{"compound": "NiRhSb2Ti2", "space_group": "R3m", "system": "(11-20) slab, 6.3 Å thick", "method": "DFT-PBEsol", "computed band gap Eg [eV]": 0.00}